{"formula": "gas-phase electron-impact dissociative ionization TaF4(NiPr2) + e⁻ → F⁺ + TaF3(NiPr2) + 2e⁻", "xc": "ωB97M-V//ωB97X-D3(BJ)", "remark": "not checked against measurements", "thermochemical threshold energy at 0 K [eV]": 23.44}
{"formula": "gas-phase dissociative electron attachment e⁻ + Pt(MeCp)Me2(NH2) → Pt(MeCp)Me(NH2) + CH3⁻", "xc": "r2SCAN-D4//ωB97X-D3(BJ)", "remark": "not checked against measurements", "thermochemical threshold energy at 0 K [eV]": 1.87}
{"formula": "gas-phase dissociative electron attachment e⁻ + MnCp(CO)(N2) → MnCp(N2)⁻ (as loosely held pieces) + CO", "xc": "PBE0-D3(BJ)//ωB97X-D3(BJ)", "remark": "not checked against measurements; a ground state's spin is unsure", "thermochemical threshold energy at 0 K [eV]": 0.41}
{"formula": "gas-phase dissociative ionization e⁻ + Sn(NMe2)3 → Sn(NMe2)2 + NMe2⁺ (rearranged) + 2 e⁻", "xc": "ωB97M-V//ωB97X-D3(BJ)", "remark": "not checked against measurements", "thermochemical threshold energy at 0 K [eV]": 6.54}
{"formula": "gas-phase dissociative ionization e⁻ + LaH(iPr)2 → LaH(iPr)⁺ + iPr + 2 e⁻", "xc": "ωB97M-V//ωB97X-D3(BJ)", "remark": "not checked against measurements", "thermochemical threshold energy at 0 K [eV]": 7.45}
{"formula": "gas-phase dissociative electron attachment e⁻ + Ta(NtBu)F → Ta(NtBu)⁻ + F", "xc": "CCSD(T)//ωB97X-D3(BJ)", "remark": "not checked against measurements; spin-contaminated", "thermochemical threshold energy at 0 K [eV]": 5.60}
{"formula": "gas-phase electron-impact dissociative ionization ZrCl3(NCO) + e⁻ → Cl⁺ + ZrCl2(NCO) + 2e⁻", "xc": "CCSD(T)//ωB97X-D3(BJ)", "remark": "not checked against measurements", "thermochemical threshold energy at 0 K [eV]": 17.84}
{"formula": "the gas-phase dissociative ionization e⁻ + NiF(iPr-amd) → Ni(iPr-amd) + F⁺ + 2 e⁻", "case": "iPr-amd: N,N'-diisopropylacetamidinato", "xc": "ωB97M-V//ωB97X-D3(BJ)", "remark": "not checked against measurements", "thermochemical threshold energy at 0 K [eV]": 22.46}